Calculated properties

DFT (r2SCAN) run on NiCo₃ (P6₃/mmc, hexagonal) (remark: doubtful: it includes the strain energy of another functional's geometry) finished: ΔE_f = 0.0 eV per atom